Q: What does r2SCAN with semicore states give for an In atom (bonded to 6 O at 2.15 to 2.28 Å) in amorphous In-Ga-Zn-O (In:Ga:Zn = 1:4:1) (defect-free, quenched sample 4) (remark: such values missed their lab check, which had only other elements; a learned potential made the glass)?
A: The quadrupole coupling C_Q of ¹¹⁵In is 89 MHz.

Task: estimate the HSE06 at r2SCAN's lattice result for a N_O-Y_Hf pair in ordered Hf0.5Zr0.5O2 (Pc) (polar orthorhombic phase, Hf and Zr in alternate (001) planes, charge +3, at a 3-fold site of O, C1 symmetry, local vibrational mode: the 2nd highest of 2, mainly a stretch of O-N) (remark: its lab check passed, but had no case like this).
Answer: harmonic wavenumber 1081 cm-1

Task: estimate the r2SCAN ΔSCF on r2SCAN+rVV10 geometries result for an I atom (bonded to Ti, and to Ni of the surface; one of 2 alike) of intact adsorbed TiI4 on bare (010) surface of NiSi (space group Pnma, b < a and b < c) (coverage 0.89 per nm²) (remark: not checked against measurements; the thin slab distorts; the surface is metastable, as it has a lower form; partly dissociated, with a bond stretched by over 18%; at best metastable, as a reacted form is lower).
Answer: core-level I 3d5/2 binding-energy shift (relative to I bonded to Ti in gaseous titanium tetraiodide, after adding the adsorbate-free surface's work function) -2.35 eV, initial-state part of the I 3d5/2 shift (relative to I bonded to Ti in gaseous titanium tetraiodide, after adding the adsorbate-free surface's work function) -0.33 eV and final-state (screening) part of the I 3d5/2 shift (relative to I bonded to Ti in gaseous titanium tetraiodide, after adding the adsorbate-free surface's work function) -2.02 eV

Q: What does r²SCAN give for W substituting for Al at the Σ5 (210)[001] symmetric tilt grain boundary in CsCl-type NiAl (one solute atom per 0.73 nm²) (remark: not checked against measurements; the host has moments that may be an artifact)?
A: The Rice-Wang change in the work of separation per solute atom (negative if embrittling) (solute left where the cleavage finds it) is 1.15 eV, the change in the work of separation per area (solute left where the cleavage finds it) is 0.25 J/m² and the free-surface segregation energy from a substitutional site in bulk NiAl (negative if bound) (solute left where the cleavage finds it) is 0.22 eV.

Q: What does LC-ωPBE-D3(BJ)/SMD//B3LYP-D4 give for SiH(GeH3)(OH)–GeH3 + H2O (aqueous Si–Ge cleavage assisted by H3PO4, SiGe cluster model) (3 further explicit waters, etchant at 1 mol/L, direct path with no adduct) (remark: this method missed its lab check)?
A: The Gibbs energy of the reactant complex relative to the separated reactants (25 °C) is 14.3 kJ/mol, the Gibbs energy of the first transition state relative to the separated reactants (Si-O forms, Si-Ge breaks and H transfer, 25 °C) is 109.7 kJ/mol, the Gibbs energy of the intermediate relative to the separated reactants (with the bond broken and a new group on the center, 25 °C) is 97.9 kJ/mol, the Gibbs energy of the second transition state relative to the separated reactants (2 H transfers, 25 °C) is 91.7 kJ/mol and the Gibbs energy of the product complex relative to the separated reactants (25 °C) is -52.4 kJ/mol.

Task: estimate the r²SCAN result for germanium at the coincidence-lattice interface of copper (111) with the nitrogen-terminated (0001) face of WC-type TaN (one solute atom per 0.66 nm², matched at 4:3 surface cells, rotated by 30°, TaN strained by -0.6% and -0.6%) (remark: not checked against measurements; an idealized interface, with no sites tried inside the TaN; the fracture surfaces are metastable).
Answer: free-surface segregation energy from a substitutional site in bulk Cu (negative if bound) (solute on the TaN fracture surface) -1.17 eV

Task: estimate the PBEsol on HSE06 geometries result for Rh_C in cubic C (Fd-3m) (charge 0, spin 1/2, about C3v symmetry, nucleus: C with 3 C at 1.49 Å and 1 Rh at 1.83 Å, with the most spin).
Answer: isotropic ¹³C hyperfine coupling a 32.7 MHz, axial ¹³C hyperfine coupling b (A∥ = a + 2b) 37.6 MHz and net spin on the atom (in its Voronoi cell) 0.296 electrons

Q: What does B3LYP-D4/C-PCM give for the aqueous cleavage of the Hf-O bond of Hf(OH)3-OHf(OH)3 (a cluster model of HfO2) by HF2⁻ (3 further explicit waters, etchant at 1 mol/L, a path on which the metal first binds the new group) (remark: this method missed its lab check; the metal has fewer neighbors than in many solids, so may react far more easily than its film; the metal may hold too few waters; ωB97M-V's barriers on metals are below measured ones; forms with a further bridge, which can be much lower, were left out)?
A: The Gibbs energy rise at 25 °C (between the two points that set ωB97M-V's barrier) is 52.8 kJ/mol.

Task: estimate the binary-encounter-Bethe (BEB) theory on G0W0 levels//ωB97X-D3(BJ) result for gaseous Ta(NtBu)(NH2)3 (name: triamido(tert-butylimido)tantalum) (remark: not checked against measurements).
Answer: total electron-impact ionization cross section at 70 eV 28.8 Å², total electron-impact ionization cross section at 100 eV 27.9 Å², total electron-impact ionization cross section at 200 eV 22.1 Å², total electron-impact ionization cross section at 500 eV 12.9 Å² and total electron-impact ionization cross section at 1000 eV 7.82 Å²

Task: estimate the HSE06 ΔSCF on r2SCAN+rVV10 geometries result for a C atom (in C5HF6O2; bonded to 3 F and C; C-F 1.33 to 1.37 Å, C-C 1.54 Å) of reacted hexafluoroacetylacetone (enol) (split into C5HF6O2 (on In) and H (on O)) on hydroxylated (111) surface of bixbyite-type In2O3 with a bridging OH coverage of 3.4 nm⁻² (coverage 0.56 per nm²) (remark: its lab check passed, but had no case like this; other products may be lower; less sure, as electrons probably drifted into a level that the hole pulls down).
Answer: core-level C 1s binding energy (from the vacuum level of the adsorbate-free surface, calibrated to one measured line) 297.35 eV

Task: estimate the r2SCAN on r2SCAN+rVV10 geometries result for reacted Cl2 (split into Cl (on Hf) and Cl (on O)) on bare monoclinic HfO2(001) (coverage 0.95 per nm²) (remark: the surface is metastable, as it has a lower form; other products may be lower).
Answer: shift of the vacuum level by the adsorbate (relative to the adsorbate-free surface) 0.29 eV

Q: What does HSE06 on r2SCAN+rVV10 geometries give for polar orthorhombic (Pca21) Hf0.5Zr0.5O2 with Sn on 6.25% of the cation sites (clamped to the polar phase's (111) plane at +2% biaxial strain, in its own lowest orientation, one quasi-random Hf15Zr15Sn2O64 cell) (remark: not checked against measurements)?
A: The theoretical band gap (counting any defect levels) is 5.4 eV.

Task: estimate the HSE result for a Hf_La-Hf_La pair in hexagonal La2O3 (P-3m1) (charge +1, spin 1/2, about C1 symmetry, nucleus: O with 1 Hf at 2.02 Å and 3 La at 2.46 to 2.72 Å, part of the defect, 2.02 Å from the atom with the most spin) (remark: this charge is never the stable one).
Answer: net p spin on the atom (in its PAW sphere) 0.004 electrons

Task: estimate the ωB97X-D3(BJ) result for gaseous La(NHMe)3 (name: tris(methylamido)lanthanum).
Answer: zero-point energy 4.315 eV

Task: estimate the r²SCAN result for an ordered alloy with B substituting for 1 of 8 In atoms in InP (F-43m) (neutral In7BP8 cell of symmetry F-43m, in shear on (111) along [11-2], other stresses relaxed).
Answer: true shear stress (at 1.4% shear strain) 0.42 GPa, true shear stress (at 3.5% shear strain) 0.98 GPa, true shear stress (at 7% shear strain) 1.82 GPa, true shear stress (at 10.5% shear strain) 2.53 GPa, true shear stress (at 14% shear strain) 3.11 GPa and true shear stress (at 17.5% shear strain) 3.57 GPa

Task: estimate the collision-limit rate theory on ωB97M-V//ωB97X-D3(BJ) result for the homogeneous gas-phase protolytic reaction between Sn(NH2)2Cl2 and NH3 producing Sn(NH2)3Cl and HCl (remark: this method missed its lab check on rates; no saddle was found, and the real rate may be far lower).
Answer: log10 of an upper bound on the rate constant in cm³ molecule⁻¹ s⁻¹ (100 °C, high-pressure limit) -20.9, log10 of an upper bound on the rate constant in cm³ molecule⁻¹ s⁻¹ (200 °C, high-pressure limit) -18.4, log10 of an upper bound on the rate constant in cm³ molecule⁻¹ s⁻¹ (300 °C, high-pressure limit) -16.8 and log10 of an upper bound on the rate constant in cm³ molecule⁻¹ s⁻¹ (400 °C, high-pressure limit) -15.7

Q: What does r2SCAN+rVV10//rev-vdW-DF2 give for Zn(C2H5)2 on Ir(111) + 2.5 Me-amd/nm² precoverage (1.61 nm² cell, Me-amd: N,N'-dimethylacetamidinate) (remark: the same calculation in rev-vdW-DF2 missed its lab check on clean surfaces; an adsorbed state may be short-lived)?
A: The adsorption energy (negative if bound) is -1.55 eV.

Q: What does r2SCAN+rVV10 give for acetic acid adsorbed on hydroxylated monoclinic ZrO2(-111), with 2.3 terminal OH, 2.3 bridging OH and 2.3 H2O per nm² (coverage 0.75 per nm², intact) (remark: at best metastable, as a reacted form is lower in r2SCAN+rVV10)?
A: The net Bader charge on the adsorbate is -0.03 e and the vacuum level shift on adsorption is -0.40 eV.

Task: estimate the r2SCAN+rVV10 result for monolayer SnSiSe2 in the SnS structure, Si and Se on top, Sn and Se at the bottom (relaxed from a polar start) (remark: not checked against measurements; another form is lower than the polar one).
Answer: shortest Sn-Se distance (Sn with 5 neighbors) 2.72 Å, longest Sn-Se distance (Sn with 5 neighbors) 3.49 Å, shortest Si-Se distance (Si with 3 neighbors) 2.44 Å and longest Si-Se distance (Si with 3 neighbors) 2.51 Å

Task: estimate the r²SCAN result for vacancy-mediated lanthanum diffusion in cubic ZrN (Fm-3m) (on Zr's site, paired with a vacancy of Zr).
Answer: Bader charge of La (at the transition state) 1.51 e, magnetic moment of La (at the transition state) 0 μB, relaxation volume (at the transition state) 15.2 Å³ and shortest La-N distance (at the transition state) 2.40 Å

Task: estimate the GGA-PBEsol result for the band of the bend of CH bonded to two C and two Mo (mixed with the bend of CH bonded to two C and Mo; C-C stretch of CH bonded to two C and Mo; the 4th highest in wavenumber of 7 such; 2 modes per cell) at the reacting site before the step C5H5* + H* → CpH (earlier: CpH dissociates at a bond to H) on clean Mo(110) (1.1 nm² cell) (remark: such values missed their lab check in r2SCAN+rVV10).
Answer: harmonic wavenumber (intensity-weighted mean) 1002 cm-1

Task: estimate the r²SCAN result for Zn_Zr in hexagonal ZrB2 (P6/mmm) (rich limits set by the pure elements or spontaneous vacancies, ignoring other compounds) (remark: not checked against measurements; may not be converged with the cell's size).
Answer: solution energy (Zr-rich, Zn from bulk Zn) 4.65 eV and solution energy (B-rich, Zn from bulk Zn) 1.45 eV

Q: What does HSE give for an As vacancy close to the interface between Al2O3 and the As-terminated In0.5Ga0.5As(001) surface (3.8 Å into the In0.5Ga0.5As from interface 1, the upper As-terminated (001) face of In0.5Ga0.5As against Al2O3, at a site bonded to 2 Ga + 2 In) (remark: one site in one model; a metastable level; the defect moves or rebonds away from this site; includes a wider rearrangement of the stack; not converged with the cell's size; this method missed its lab check)?
A: The transition level above valence band of In0.5Ga0.5As (-2/-3) is 0.31 eV, the transition level below conduction band of In0.5Ga0.5As (-2/-3) is 0.21 eV, the transition level above valence band of amorphous Al2O3 (-2/-3) is 4.38 eV and the transition level below conduction band of amorphous Al2O3 (-2/-3) is 1.06 eV.

Q: What does RPBE on rescaled r2SCAN geometries give for a single Ar atom inserted into amorphous TiSi (in one cell, at the highest saddle of the easiest endless path, with nearby atoms Ti 2.34, Ti 2.40, Ti 2.45, Si 2.68 Å away, without zero-point energy) (remark: not checked against measurements; the chain of hops may not join up in DFT; for H in metallic glasses such barriers are mostly above the measured ones; a learned potential made the glass)?
A: The activation energy of permeation (per atom, from Ar gas) is 7.05 eV.

Q: What does G0W0@ωB97X-D3(BJ)//ωB97X-D3(BJ) give for gaseous RuCpMe(CO)2 (name: dicarbonyl(cyclopentadienyl)(methyl)ruthenium) (remark: not checked against measurements)?
A: The binding energy of occupied level 1 (counted from the highest, with levels of like energy grouped) is 8.3 eV, the binding energy of occupied level 2 (counted from the highest, with levels of like energy grouped) is 8.4 eV, the binding energy of occupied level 3 (counted from the highest, with levels of like energy grouped) is 9.1 eV, the binding energy of occupied level 4 (counted from the highest, with levels of like energy grouped) is 9.7 eV, the binding energy of occupied level 5 (counted from the highest, with levels of like energy grouped) is 10.1 eV and the binding energy of occupied level 6 (counted from the highest, with levels of like energy grouped) is 10.7 eV.

Q: What does PBEsol on HSE06 geometries give for an O_N-O_N pair in wurtzite AlN (charge +1, spin 1/2, about Cs symmetry, nucleus: Al with 4 N at 1.88 to 1.90 Å, 5.3 Å from the atom with the most spin) (remark: this charge is never the stable one)?
A: The quadrupole coupling eQVzz/h of ²⁷Al is -1.70 MHz and the net spin on the atom (in its Voronoi cell) is 0.014 electrons.

Task: estimate the transition-state theory on PBEsol with r2SCAN+rVV10's prefactor result for a single Ru adatom on one layer of pseudomorphic Cu on Pt(111) (remark: not checked against measurements; the adatom is metastable, as it's lower once it enters or rearranges the surface; it's partly embedded in the top layer; functionals disagree on its spin; the added element's arrangement is assumed).
Answer: rate per path of hopping in the easiest direction (25 °C) 150000 s⁻¹, rate per path of hopping in the easiest direction (100 °C) 4.5e+06 s⁻¹, rate per path of hopping in the easiest direction (250 °C) 2.2e+08 s⁻¹ and rate per path of hopping in the easiest direction (400 °C) 1.9e+09 s⁻¹

Task: estimate the rev-vdW-DF2//r2SCAN+rVV10 result for the etch step I(g) → I (on the site's own Ge), with none of the surface's bonds parted (the first reaction of I• near the Ge-Ge back bond of (*Ge)3GeI) on Ge(111) terminated with one H per outermost Ge atom (1.25 nm² cell) (remark: not checked against measurements; without the halogen atom's spin-orbit coupling).
Answer: adsorption energy before reaction (negative if bound) -0.64 eV

Q: What does HSE06 on r2SCAN geometries give for an In atom (neighbours O at 2.07, 2.08, 2.09 and 2.33 Å; nearest metal Ga at 2.94 Å; 2.96 Å from the defect) at an O vacancy holding one H (charge 0; as H on metal; the missing O was bonded to 1 In and 3 Zn; nearest metals Zn at 2.0 Å, Zn at 2.0 Å, In at 2.2 Å, Zn at 2.8 Å and In at 3.0 Å) in amorphous In-Ga-Zn-O (In:Ga:Zn = 3:1:1) (remark: a learned potential made the glass; it may ionize in a larger cell; this form is never the stable one in HSE06)?
A: The net s spin on the atom (in its PAW sphere) is 0.080 electrons, the net p spin on the atom (in its PAW sphere) is 0.036 electrons and the net d spin on the atom (in its PAW sphere) is 0.007 electrons.

Task: estimate the TASK on r2SCAN geometries result for BAs (F-43m) at 6.25% Zn occupancy of the B site (2.3×10²¹ Zn atoms per cm³) (periodic array of neutral dopants, at the undoped r2SCAN lattice, no spin-orbit coupling) (remark: not checked against measurements).
Answer: spectral weight kept by the unfolded band (at the Fermi surface) 66 %, share of the band on Zn (at the Fermi surface) 9.2 % and share of the band on the replaced atom before doping (at the Fermi surface) 2.6 %

Q: What does ωB97M-V/C-PCM//B3LYP-D4 give for Cd-S bond oxidation in an aqueous medium with H2O2 as the oxidizing agent (CdS represented by a Cd(OH)(H2O)2-SH cluster) (3 further explicit waters, etchant at 1 mol/L, an alternative to the lowest path found, multistep oxidation) (remark: this method missed its lab check; a structure keeps a stray imaginary mode; probably too high, as this functional overestimates saddles with a long O-O bond; the metal has fewer neighbors than in many solids, so may react far more easily than its film; the metal may hold too few waters; ωB97M-V's barriers on metals are below measured ones)?
A: The Gibbs energy barrier at 25 °C (largest rise from the reactants or any minimum reached first) is 132.3 kJ/mol.

Task: estimate the r2SCAN ΔSCF on r2SCAN+rVV10 geometries result for an N atom (in a molecule with no bond to the surface; bonded to 2 C and Zr; accepting an H bond from O; one of 3 alike) of intact adsorbed ZrCp(NMe2)3 on α-cristobalite SiO2(101) with 4.9 single silanols per nm² (coverage 0.61 per nm²) (remark: its lab check passed, but had no case like this; at best metastable, as a reacted form is lower).
Answer: core-level N 1s binding energy (from the vacuum level of the adsorbate-free surface, calibrated to one measured line) 403.58 eV